Relaxed structures from a DFT study of an O vacancy near the interface of HfO2/SiO2 on Si(110)

They can include metastable forms and reference structures, such as a clean host or a free molecule. Learned potentials proposed many of the starting structures, and made any amorphous part.

A periodic cell (H4Hf34O129Si122, charge +1, net moment 1 μB), relaxed in r2SCAN:
289
Lattice="10.8885 0 0 0 11.549 0 -0.6497 0.8591 35.8661" pbc="T T T"
Si 2.401 5.836 0.16
Si 8.011 5.992 0.209
Si 6.699 7.962 0.235
Si 2.534 9.859 0.249
Si 6.755 3.942 0.294
Si 1.191 7.894 0.313
Si 7.91 10.012 0.327
Si 1.215 0.212 0.549
Si 6.504 0.348 0.515
Si 8.095 2.035 0.504
Si 2.577 2.112 0.457
Si 1.105 3.923 0.515
Si 3.93 5.945 2.06
Si 5.36 4.054 2.233
Si 9.331 5.96 2.217
Si 5.304 7.891 2.162
Si 3.892 9.785 2.205
Si 3.938 2.165 2.349
Si 10.723 7.893 2.264
Si 9.327 9.827 2.253
Si 5.184 0.189 2.388
Si 10.745 0.155 2.428
Si 9.426 2.087 2.401
Si 10.69 4.039 2.419
Si 2.595 5.967 4.091
Si 6.619 7.871 4.138
Si 6.643 0.166 4.228
Si 2.546 2.141 4.239
Si 7.981 2.103 4.239
Si 6.661 4.056 4.194
Si 8.012 5.976 4.167
Si 1.192 7.87 4.188
Si 2.567 9.775 4.173
Si 7.993 9.786 4.193
Si 1.249 0.169 4.27
Si 1.209 4.071 4.276
Si 5.282 0.178 6.134
Si 10.728 0.174 6.129
Si 3.939 2.118 6.129
Si 9.375 2.111 6.147
Si 5.29 4.045 6.107
Si 3.918 5.96 6.072
Si 9.366 5.968 6.101
Si 5.285 7.87 6.076
Si 10.745 7.873 6.129
Si 3.939 9.792 6.102
Si 9.367 9.791 6.12
Si 10.729 4.049 6.191
Si 2.58 2.112 8.046
Si 6.648 4.033 8.034
Si 2.585 5.946 8.045
Si 8.001 5.963 8.01
Si 1.233 7.882 8.043
Si 6.623 7.868 8.006
Si 2.59 9.799 8.041
Si 7.985 9.789 8.042
Si 1.235 11.722 7.999
Si 8.009 2.11 8.069
Si 1.217 4.03 8.112
Si 6.641 11.732 8.052
Si -0.177 11.704 9.84
Si 9.425 5.973 9.879
Si 5.266 7.864 9.932
Si 3.907 2.121 9.991
Si 9.415 2.098 9.97
Si -0.15 4.049 10.046
Si 5.321 4.012 9.981
Si 3.931 5.915 10.006
Si -0.13 7.896 9.955
Si 3.928 9.799 10
Si 9.361 9.796 9.955
Si 5.273 11.732 9.966
Si 1.168 11.697 11.704
Si 2.394 2.143 11.821
Si 6.859 4.006 11.793
Si 8.099 5.981 11.771
Si 6.717 7.861 11.768
Si 8.098 2.03 11.914
Si 1.26 7.844 11.862
Si 2.551 9.807 11.94
Si 8.034 9.816 11.916
Si 6.648 11.743 11.863
Si 2.571 5.923 11.967
Si 1.06 4.052 12.097
Si 5.38 4.055 13.526
Si 5.146 0.38 13.65
Si 3.838 2.296 13.589
Si -0.07 11.694 13.647
Si 5.415 7.976 13.68
Si 4.09 5.976 13.79
Si 9.299 5.993 13.77
Si -0.07 7.794 13.763
Si 9.503 9.694 13.798
Si 4.085 9.857 13.755
Si 9.291 1.877 13.97
Si 10.446 3.978 14.081
O 1.26 11.897 14.66
H 5.867 0.634 14.902
H 8.306 6.191 14.866
O 6.377 8.343 14.972
O 3.261 2.753 15.107
O 5.619 3.915 15.207
O 0.795 7.892 15.197
O 8.364 1.395 15.274
O 3.497 5.453 15.278
O 8.794 9.339 15.267
O 3.772 9.541 15.368
O 0.166 4.164 15.636
Si 4.081 4.001 15.821
Si 7.325 9.21 15.938
O 6.922 10.774 16.186
Si 1.313 11.613 16.235
O 0.416 10.274 16.432
Si 7.79 0.563 16.538
Si 0.818 8.71 16.579
Si 3.394 9.847 16.887
O 2.771 11.344 16.872
O 0.722 1.29 17.048
Si -0.235 4.477 17.152
O 9.244 5.292 17.311
O 2.288 8.711 17.279
O 6.824 1.569 17.388
O 4.001 3.878 17.412
O 7.249 8.443 17.357
O -0.25 8.128 17.629
O 8.958 11.644 17.571
O 0.905 5.358 17.886
O 10.426 3.172 18.088
O 4.488 9.862 18.085
Si 0.591 2.014 18.462
Si 8.526 5.683 18.681
O 6.937 5.895 18.675
Si 6.325 1.579 18.927
O 1.988 2.488 19.162
O 8.984 7.204 19.247
Hf 6.872 8.003 19.201
Si 10.444 8.003 19.207
O 6.03 3.134 19.382
Hf 3.829 3.807 19.353
Hf 9.253 11.194 19.438
Si 1.219 5.585 19.468
O 0.047 1.006 19.655
O 2.797 5.492 19.664
Si 4.264 9.631 19.691
O 4.802 8.05 19.829
O 7.789 9.704 19.793
O 7.432 0.811 19.905
O 0.683 7.078 19.883
O 8.773 4.707 19.97
O 10.382 9.433 19.982
O 2.831 10.058 20.288
O 0.469 4.526 20.421
O 5.369 10.37 20.59
Hf 6.842 4.597 20.737
O 4.915 5.014 20.688
O 3.581 2.568 20.962
O 6.743 6.772 21.041
Hf 1.812 1.399 21.137
Hf 7.029 10.863 21.539
O 9.117 11.358 21.497
Hf 4.534 6.812 21.574
Hf 10.065 4.761 21.899
O 0.773 11.221 22.003
O 6.389 3.05 22.054
O 9.589 7.426 22.085
O 3.057 8.063 22.081
Hf 10.027 9.461 22.213
Hf 2.502 10.043 22.32
O 3.215 12.052 22.31
Hf 4.681 2.077 22.52
O 8.017 5.051 22.516
O 7.831 9.243 22.498
O 1.091 2.231 22.739
O 9.508 2.977 22.7
O 5.771 11.891 22.729
Hf 7.766 7.175 22.811
O 3.352 5.689 22.866
O 0.503 5.559 23.015
O 0.919 8.824 23.045
Hf 10.162 0.948 23.191
O 5.656 7.48 23.178
Hf 1.748 7.001 23.507
Hf 7.638 2.994 23.71
O 8.256 1.104 23.842
O 3.608 3.104 23.843
O 3.813 9.976 23.944
O 9.759 10.546 23.86
O 5.908 4.791 24.468
O 5.874 1.961 24.631
Hf 3.95 5.001 24.662
O 6.38 10.037 24.706
Hf 5.034 11.555 24.677
Hf 1.912 2.355 24.832
O 8.323 6.792 24.765
Hf 4.937 8.472 24.773
O 3.336 7.167 24.889
O 0.205 1.186 24.976
O 3.208 0.829 25.314
O 2.027 4.34 25.408
O 0.69 6.805 25.385
Hf 8.346 10.459 25.463
O 7.889 3.527 25.635
Hf 7.129 5.475 26.033
O 9.863 9.228 26.015
O 5.845 7.094 26.117
Hf 9.813 7.336 26.13
O 8.89 12.006 26.455
Hf 6.356 2.376 26.676
O 4.59 9.314 26.725
O 5.465 11.858 26.667
O 3.833 5.51 26.766
O 1.582 2.033 26.923
Hf 1.686 5.73 26.949
Hf -0.091 12.066 27.043
O 7.459 9.7 27.11
O 4.349 2.587 27.201
O 8.579 6.145 27.334
O 6.157 4.327 27.365
O 1.723 10.851 27.41
Hf 3.262 0.793 27.456
O 0.104 4.622 27.62
Hf 4.468 7.408 27.607
O 2.469 7.63 27.689
O -0.044 7.323 27.958
Hf 5.89 10.222 28.047
Hf 1.082 9.061 28.293
O -0.452 1.722 28.49
O 6.813 1.891 28.501
Hf 4.374 4.21 28.453
O 10.315 10.425 28.455
O 2.423 4.54 28.552
Hf 0.996 3.025 28.769
Hf 9.729 5.657 29.009
O 5.464 8.527 29.047
O 4.343 11.465 29.012
O 4.884 6.075 29.124
O 2.608 1.794 29.287
O 7.898 11.364 29.435
Si 9.337 10.635 29.743
O 8.203 4.658 29.785
Si 7.273 1.261 29.9
O 1.644 8.99 30.117
O 0.144 4.353 30.161
O 8.858 9.205 30.23
O 4.646 3.309 30.322
Hf 4.086 1.148 30.624
O 8.35 2.204 30.619
O 9.733 6.848 30.578
Hf 5.338 7.184 30.759
O 10.205 11.451 30.821
O 6.028 0.961 30.874
Si 8.142 3.742 31.112
O 7.199 7.426 31.23
Si 8.727 7.933 31.206
O 3.931 8.39 31.352
O 0.362 2.272 31.548
Si 2.337 8.453 31.505
Si 0.018 3.864 31.724
Si 5.153 4.012 31.748
O 4.779 5.558 31.796
O 6.751 3.861 31.91
O 1.77 6.979 31.863
Si -0.313 0.858 32.059
O 9.363 4.074 32.147
O 3.262 11.703 32.09
O 1.089 4.603 32.674
O 9.101 8.439 32.693
O 1.962 9.439 32.714
O 4.387 3.006 32.791
O 9.235 1.122 32.907
O 0.797 11.714 32.978
Si 2.226 10.984 33.113
Si 1.268 6.159 33.16
O -0.207 6.606 33.614
Si 9.595 7.711 34.037
Si 4.336 2.995 34.434
O 2.26 6.393 34.437
Si 8.969 1.139 34.495
O 2.689 10.977 34.671
O 8.382 6.942 34.779
O 8.158 2.48 34.917
O 2.792 3.019 34.903
O 5.108 4.355 34.894
H 5.14 8.812 34.913
O 8.198 11.312 34.892
O 5.029 1.636 34.986
O -0.606 8.828 34.978
O -0.47 1.234 35.163
H -0.488 4.615 35.238

A periodic cell (H4Hf34O129Si122, charge +2), relaxed in r2SCAN:
289
Lattice="10.8885 0 0 0 11.549 0 -0.6497 0.8591 35.8661" pbc="T T T"
Si 2.381 5.813 0.184
Si 7.99 5.961 0.176
Si 6.668 7.924 0.225
Si 6.739 3.9 0.259
Si 1.167 7.864 0.333
Si 2.511 9.822 0.283
Si 7.89 9.968 0.301
Si 2.55 2.074 0.436
Si 6.487 0.301 0.499
Si 8.078 1.991 0.48
Si 1.085 3.892 0.502
Si 1.19 0.173 0.551
Si 3.909 5.908 2.068
Si 5.338 4.014 2.206
Si 9.298 5.921 2.197
Si 5.281 7.853 2.162
Si 3.875 9.748 2.217
Si 9.293 9.792 2.239
Si 3.91 2.128 2.33
Si 10.683 7.857 2.265
Si 10.706 0.123 2.417
Si 5.163 0.155 2.374
Si 9.389 2.054 2.392
Si 10.66 4.002 2.403
Si 2.559 5.929 4.091
Si 6.588 7.832 4.14
Si 6.608 0.132 4.223
Si 2.512 2.104 4.222
Si 7.945 2.068 4.234
Si 6.623 4.017 4.179
Si 7.977 5.935 4.151
Si 1.156 7.832 4.185
Si 2.53 9.739 4.171
Si 7.955 9.75 4.181
Si 1.212 0.133 4.257
Si 1.172 4.033 4.267
Si 3.896 2.08 6.12
Si 9.333 2.074 6.146
Si 5.247 4.006 6.092
Si 3.876 5.921 6.073
Si 9.323 5.928 6.09
Si 5.244 7.83 6.078
Si 10.702 7.834 6.122
Si 3.898 9.753 6.099
Si 9.324 9.753 6.111
Si 5.239 11.69 6.126
Si 10.685 11.685 6.114
Si 10.687 4.011 6.182
Si 2.529 2.074 8.037
Si 6.599 3.993 8.022
Si 2.536 5.905 8.045
Si 7.952 5.923 8
Si 1.185 7.842 8.039
Si 6.572 7.827 8.017
Si 7.935 9.748 8.033
Si 2.541 9.759 8.031
Si 1.188 11.682 7.982
Si 6.592 11.694 8.047
Si 7.96 2.071 8.069
Si 1.167 3.992 8.107
Si 10.654 11.663 9.816
Si 9.37 5.935 9.872
Si 5.208 7.824 9.95
Si -0.181 7.854 9.95
Si 9.307 9.754 9.946
Si 3.847 2.081 9.988
Si 9.36 2.056 9.977
Si 5.265 3.968 9.967
Si 10.682 4.009 10.04
Si 3.875 5.873 10.011
Si 3.871 9.762 9.992
Si 5.216 11.695 9.958
Si 1.095 11.659 11.684
Si 2.331 2.101 11.824
Si 6.806 3.959 11.773
Si 8.031 5.942 11.758
Si 6.647 7.82 11.801
Si 8.046 1.984 11.934
Si 1.206 7.804 11.86
Si 2.492 9.771 11.928
Si 7.958 9.776 11.897
Si 6.584 11.705 11.858
Si 2.513 5.879 11.975
Si 0.998 4.008 12.091
Si 5.33 4.008 13.505
Si 5.083 0.33 13.648
Si 3.784 2.25 13.589
Si -0.171 11.635 13.617
Si -0.152 7.753 13.741
Si 5.36 7.924 13.739
Si 4.037 5.926 13.795
Si 9.227 5.946 13.754
Si 9.406 9.639 13.775
Si 4.017 9.806 13.751
Si 9.206 1.837 14.024
Si 10.383 3.941 14.073
O 1.226 11.767 14.564
H 5.801 0.606 14.899
H 8.245 6.142 14.862
O 3.24 2.698 15.129
O 6.264 8.242 15.102
O 5.603 3.862 15.183
O 0.675 7.884 15.2
O 8.241 1.4 15.338
O 3.47 5.396 15.295
O 8.707 9.259 15.252
O 3.603 9.507 15.346
O 0.132 4.191 15.609
Si 4.077 3.948 15.814
Si 7.266 9.149 15.975
Si 1.234 11.593 16.149
O 6.842 10.711 16.168
O 0.296 10.294 16.427
Si 7.671 0.506 16.562
Si 0.681 8.72 16.563
O 0.668 1.369 16.827
Si 3.255 9.818 16.864
O 2.651 11.327 16.878
Si -0.189 4.534 17.13
O 2.14 8.709 17.292
O 4.053 3.839 17.416
O 9.294 5.334 17.388
O 6.663 1.362 17.535
O 7.276 8.491 17.468
O 10.497 8.166 17.632
O 8.876 11.592 17.561
O 0.975 5.457 17.773
O 4.37 9.838 18.03
O 10.537 3.222 18.081
Si 0.665 1.999 18.29
Si 8.592 5.656 18.782
O 7.001 5.835 18.809
O 2.079 2.394 19.014
Si 6.382 1.373 19.117
Si 10.473 8.028 19.22
Hf 3.854 3.82 19.335
Si 1.335 5.699 19.342
Hf 7.009 8.159 19.348
O 0.175 0.878 19.414
O 9.043 7.183 19.395
Hf 9.32 11.22 19.4
O 5.868 2.886 19.509
O 2.914 5.589 19.522
Si 4.489 10.286 19.584
O 5.368 11.689 19.618
O 0.816 7.185 19.8
O 7.699 0.977 20.029
O 8.847 4.596 20.016
O 10.386 9.448 20
O 7.762 9.89 19.966
O 5.215 8.903 20.205
O 0.605 4.62 20.268
O 3.16 10.659 20.462
Hf 6.869 4.603 20.738
O 4.962 5.116 20.661
Hf 1.823 1.272 20.907
O 3.501 2.55 20.945
O 6.782 6.858 21.073
O 9.385 11.422 21.477
Hf 4.609 6.936 21.61
Hf 10.33 4.35 21.836
O 0.497 2.376 21.859
Hf 7.351 11.181 21.852
O 3.08 8.162 21.968
O 0.875 11.18 21.956
O 6.308 3.105 22.085
O 9.721 7.6 22.233
Hf 10.186 9.571 22.28
Hf 2.596 10.142 22.433
Hf 4.579 2.09 22.516
O 8.095 5.019 22.46
O 7.949 9.388 22.618
O 5.557 11.796 22.603
O 2.959 0.767 22.685
O 3.449 5.775 22.848
Hf 7.911 7.185 22.799
O 0.565 5.519 22.856
Hf 10.161 1.074 23.122
O 8.046 1.044 23.241
O 5.739 7.513 23.222
O 1.056 8.908 23.172
O 9.521 3.054 23.285
Hf 1.761 7.004 23.445
Hf 7.546 3.106 23.721
O 3.646 3.174 23.901
O 9.857 10.716 23.907
O 3.864 10.002 24.023
O 5.955 4.766 24.474
O 5.932 1.904 24.634
Hf 3.998 5.086 24.695
O 6.446 10.072 24.734
Hf 5.086 11.571 24.739
O 0.422 1.331 24.814
O 8.335 6.738 24.76
O 3.372 7.216 24.844
Hf 5 8.483 24.82
Hf 2.12 2.332 25.063
O 0.754 6.709 25.318
O 3.322 0.774 25.502
O 2.119 4.359 25.479
Hf 8.421 10.345 25.467
O 7.849 3.487 25.693
O 9.922 9.106 25.932
Hf 7.15 5.459 26.075
O 5.862 7.08 26.141
Hf 9.88 7.219 26.071
O 9.006 12.017 26.234
Hf 6.355 2.373 26.728
O 5.579 11.862 26.743
O 3.856 5.563 26.809
O 4.684 9.339 26.769
O 1.642 2.009 27.024
Hf 1.709 5.727 27.009
Hf -0.032 12.09 27.01
O 7.572 9.71 27.163
O 4.349 2.577 27.258
O 8.625 6.11 27.326
O 6.148 4.347 27.397
O 1.754 10.853 27.459
Hf 3.33 0.74 27.618
O 0.136 4.584 27.664
Hf 4.507 7.445 27.662
O 2.51 7.67 27.701
O 0.03 7.258 27.899
Hf 6.001 10.235 28.118
Hf 1.083 9.045 28.293
O -0.445 1.723 28.447
O 10.298 10.448 28.379
Hf 4.399 4.229 28.497
O 6.851 1.962 28.551
O 2.438 4.497 28.577
Hf 1.01 3.002 28.88
Hf 9.75 5.642 29.026
O 5.543 8.535 29.085
O 4.445 11.464 29.118
O 4.88 6.098 29.178
O 2.636 1.753 29.391
O 7.898 11.394 29.411
Si 9.349 10.657 29.698
O 8.223 4.675 29.83
Si 7.307 1.296 29.936
O 1.604 8.966 30.119
O 0.165 4.385 30.2
O 8.864 9.234 30.199
O 4.691 3.335 30.34
O 9.765 6.899 30.528
O 8.408 2.224 30.635
Hf 4.144 1.176 30.75
Hf 5.357 7.186 30.815
O 10.232 11.474 30.759
O 6.092 0.998 30.94
Si 8.169 3.752 31.155
O 7.232 7.437 31.227
Si 8.753 7.963 31.189
O 3.916 8.392 31.315
O 0.367 2.281 31.493
Si 2.324 8.437 31.506
Si 0.038 3.872 31.759
Si 5.182 4.011 31.786
O 4.814 5.558 31.852
O 1.781 6.957 31.868
Si -0.296 0.854 32.028
O 6.777 3.848 31.95
O 9.388 4.082 32.187
O 3.329 11.665 32.155
O 1.12 4.587 32.704
O 9.141 8.458 32.67
O 1.957 9.426 32.709
O 4.387 2.945 32.758
O 9.254 1.089 32.882
O 0.838 11.726 32.918
Si 2.239 10.961 33.137
Si 1.273 6.155 33.181
O -0.217 6.591 33.587
Si 9.592 7.705 34.024
Si 4.316 2.937 34.422
Si 8.965 1.083 34.476
O 2.254 6.402 34.453
O 8.358 6.945 34.736
O 2.659 10.943 34.696
O 5.094 4.302 34.849
O 8.168 2.431 34.903
O 2.77 2.967 34.873
H 5.103 8.776 34.905
O 8.17 11.266 34.852
O 5.01 1.578 34.96
O -0.605 8.808 34.972
O -0.468 1.143 35.133
H -0.505 4.601 35.218

A periodic cell (H4Hf34O129Si122, charge +2), relaxed in r2SCAN:
289
Lattice="10.8885 0 0 0 11.549 0 -0.6497 0.8591 35.8661" pbc="T T T"
Si 2.392 5.833 0.165
Si 8.004 5.996 0.224
Si 6.697 7.969 0.25
Si 2.529 9.858 0.248
Si 6.754 3.943 0.301
Si 1.184 7.893 0.311
Si 7.91 10.018 0.335
Si 6.505 0.354 0.527
Si 8.1 2.038 0.506
Si 2.573 2.117 0.471
Si 1.097 3.925 0.534
Si 1.215 0.214 0.551
Si 3.925 5.951 2.07
Si 5.356 4.059 2.244
Si 9.324 5.968 2.234
Si 5.299 7.899 2.177
Si 3.888 9.794 2.211
Si 10.717 7.901 2.27
Si 9.323 9.837 2.267
Si 5.182 0.197 2.401
Si 10.744 0.165 2.437
Si 9.421 2.096 2.412
Si 3.932 2.171 2.369
Si 10.684 4.048 2.44
Si 2.589 5.98 4.107
Si 6.636 0.178 4.247
Si 6.653 4.067 4.21
Si 8.004 5.989 4.186
Si 1.186 7.883 4.197
Si 6.612 7.884 4.156
Si 2.562 9.789 4.184
Si 7.987 9.799 4.21
Si 1.242 0.182 4.287
Si 7.974 2.115 4.252
Si 2.541 2.153 4.263
Si 1.204 4.084 4.299
Si 5.281 4.062 6.127
Si 3.91 5.977 6.094
Si 9.355 5.985 6.123
Si 5.279 7.888 6.097
Si 10.738 7.89 6.143
Si 3.931 9.809 6.118
Si 9.358 9.808 6.14
Si 5.275 0.195 6.156
Si 10.72 0.192 6.152
Si 3.93 2.134 6.161
Si 9.366 2.128 6.163
Si 10.719 4.067 6.214
Si 1.223 0.195 8.03
Si 7.992 5.982 8.039
Si 6.613 7.89 8.032
Si 6.633 0.206 8.077
Si 2.568 2.135 8.085
Si 7.999 2.134 8.087
Si 1.205 4.053 8.14
Si 6.636 4.054 8.057
Si 2.575 5.965 8.071
Si 1.224 7.903 8.059
Si 2.579 9.822 8.058
Si 7.978 9.81 8.067
Si 9.414 5.996 9.913
Si 10.701 11.735 9.879
Si 3.888 2.148 10.041
Si 9.408 2.129 9.986
Si 5.309 4.036 10.01
Si 3.916 5.936 10.04
Si -0.135 7.915 9.975
Si 5.242 7.889 9.953
Si 3.909 9.833 10.023
Si 9.355 9.819 9.984
Si 5.257 11.765 9.989
Si -0.15 4.074 10.085
Si 6.85 4.043 11.822
Si 8.09 6.019 11.809
Si 6.678 7.882 11.795
Si 1.126 11.744 11.772
Si 8.092 2.07 11.929
Si 2.405 2.164 11.915
Si 1.265 7.863 11.876
Si 7.989 9.837 11.923
Si 6.643 11.78 11.879
Si 2.579 5.943 12.024
Si 2.51 9.85 11.951
Si 1.063 4.077 12.147
Si 5.405 4.081 13.586
Si 5.152 0.371 13.675
Si 3.871 2.316 13.69
Si 5.367 8.016 13.706
Si -0.147 11.708 13.713
Si 9.299 6.049 13.81
Si -0.077 7.861 13.755
Si 9.44 9.703 13.793
Si 4.024 9.888 13.762
Si 4.096 5.987 13.864
Si 9.259 1.954 13.998
Si 10.449 4.039 14.133
O 1.174 11.816 14.756
H 8.31 6.248 14.91
H 5.892 0.487 14.956
O 6.324 8.469 14.976
O 3.334 2.76 15.233
O 0.763 8.104 15.195
O 8.226 1.547 15.288
O 5.688 3.941 15.268
O 8.808 9.242 15.283
O 3.547 5.459 15.377
O 3.694 9.668 15.388
O 0.174 4.234 15.695
Si 4.166 4.019 15.91
Si 7.349 9.173 15.975
O 7.135 10.757 16.343
Si 1.21 11.669 16.345
Si 7.501 0.753 16.465
Si 0.735 8.815 16.625
O 0.246 10.388 16.701
Si 3.332 9.923 16.912
O 2.667 11.405 16.985
O 0.615 1.406 17.064
Si -0.218 4.573 17.206
O 6.299 1.474 17.34
O 2.213 8.803 17.305
O 9.322 5.473 17.361
O 7.17 8.382 17.36
O 4.124 3.912 17.521
O -0.283 8.099 17.634
O 8.529 0.946 17.887
O 0.997 5.343 17.972
O 10.344 3.284 18.146
O 4.457 9.876 18.082
Si 0.489 2.107 18.495
Si 7.167 1.699 18.709
Si 8.539 5.837 18.706
O 6.948 5.956 18.68
O 1.888 2.578 19.181
O 7.032 3.183 19.209
Hf 6.779 8.082 19.237
Si 10.395 8.067 19.212
O 8.907 7.373 19.27
Hf 3.584 3.881 19.369
Hf 9.259 11.194 19.454
Si 1.171 5.651 19.566
O 4.576 7.829 19.639
Si 4.236 9.45 19.646
O 7.911 9.767 19.591
O 0.018 1.037 19.655
O 2.749 5.63 19.86
O 0.584 7.117 19.928
O 7.249 0.705 19.984
O 8.889 4.974 20.042
O 10.452 9.494 19.981
O 2.96 10.119 20.344
O 0.491 4.539 20.493
O 4.952 4.85 20.534
O 5.608 9.819 20.462
Hf 6.922 4.589 20.654
O 3.713 2.378 20.761
O 6.651 6.789 21.003
Hf 1.822 1.321 21.115
O 9.124 11.333 21.412
Hf 4.468 6.698 21.461
Hf 7.024 10.799 21.498
Hf 10.063 4.884 21.935
O 6.391 3.021 21.955
O 3.055 8.024 22.042
O 0.774 11.179 21.962
O 9.597 7.322 22.12
Hf 10.053 9.411 22.209
Hf 4.716 2.026 22.444
O 7.879 9.175 22.368
Hf 2.508 10.004 22.351
O 3.185 12.036 22.367
O 7.956 5.048 22.493
O 5.701 11.77 22.598
O 1.092 2.202 22.661
O 9.53 3.061 22.721
O 3.376 5.628 22.824
Hf 7.712 7.132 22.791
O 0.579 5.538 23.049
O 5.613 7.41 23.131
O 0.925 8.797 23.066
Hf 10.143 0.972 23.151
Hf 1.79 6.981 23.517
Hf 7.623 3.028 23.636
O 8.22 1.123 23.655
O 3.608 3.057 23.747
O 9.709 10.547 23.786
O 3.806 9.908 23.94
O 5.928 4.704 24.433
O 5.859 1.879 24.533
Hf 3.974 4.936 24.623
O 6.399 9.982 24.622
Hf 5.02 11.507 24.637
O 8.304 6.765 24.738
Hf 4.971 8.405 24.744
Hf 1.93 2.303 24.783
O 0.198 1.167 24.913
O 3.362 7.098 24.873
O 3.209 0.781 25.287
O 2.058 4.275 25.37
O 0.708 6.765 25.389
Hf 8.338 10.378 25.455
O 7.885 3.46 25.59
O 9.876 9.181 25.942
Hf 7.142 5.412 26.023
O 5.852 7.03 26.086
Hf 9.822 7.286 26.11
O 8.881 11.971 26.367
Hf 6.362 2.307 26.62
O 5.492 11.795 26.603
O 3.852 5.445 26.733
O 4.6 9.258 26.687
O 1.571 1.988 26.879
Hf 1.713 5.659 26.916
Hf -0.1 12.034 27.003
O 7.458 9.63 27.084
O 4.357 2.528 27.157
O 6.169 4.258 27.334
O 8.591 6.08 27.298
Hf 3.243 0.749 27.43
O 1.71 10.812 27.369
O 0.117 4.598 27.602
Hf 4.462 7.352 27.577
O 2.459 7.565 27.672
O -0.093 7.331 27.955
Hf 5.881 10.169 28.022
Hf 1.077 9.021 28.278
O -0.469 1.694 28.438
O 6.814 1.835 28.446
Hf 4.393 4.147 28.431
O 10.309 10.402 28.418
O 2.44 4.465 28.514
Hf 0.987 2.985 28.753
Hf 9.735 5.632 29.004
O 5.452 8.479 29.012
O 4.342 11.417 28.963
O 4.893 6.021 29.089
O 2.596 1.735 29.248
O 7.892 11.314 29.396
Si 9.339 10.602 29.719
O 8.204 4.62 29.75
Si 7.268 1.215 29.856
O 0.152 4.328 30.137
O 1.636 8.955 30.099
O 8.886 9.166 30.209
O 4.627 3.254 30.31
Hf 4.079 1.098 30.593
O 8.339 2.164 30.575
O 9.721 6.804 30.581
Hf 5.332 7.138 30.735
O 6.02 0.913 30.824
O 10.189 11.437 30.794
Si 8.136 3.701 31.077
O 7.19 7.411 31.198
Si 8.724 7.905 31.199
O 3.923 8.346 31.314
O 0.359 2.246 31.509
Si 2.331 8.42 31.492
Si 0.015 3.838 31.704
Si 5.143 3.969 31.735
O 4.773 5.516 31.763
O 6.743 3.818 31.87
O 1.756 6.953 31.861
Si -0.321 0.837 32.039
O 9.355 4.035 32.111
O 3.261 11.676 32.07
O 1.071 4.58 32.664
O 9.084 8.414 32.686
O 1.973 9.415 32.697
O 4.384 2.989 32.8
O 9.237 1.114 32.9
O 0.792 11.686 32.946
Si 2.222 10.962 33.1
Si 1.25 6.137 33.161
O -0.227 6.584 33.607
Si 9.586 7.699 34.037
Si 4.334 2.996 34.445
O 2.239 6.376 34.438
Si 8.976 1.137 34.494
O 2.674 10.968 34.659
O 8.375 6.943 34.792
O 8.169 2.479 34.922
O 2.792 3.031 34.918
O 5.112 4.357 34.896
H 5.134 8.819 34.93
O 8.202 11.315 34.9
O 5.023 1.637 35.001
O -0.602 8.819 34.965
O -0.457 1.228 35.152
H -0.501 4.615 35.261
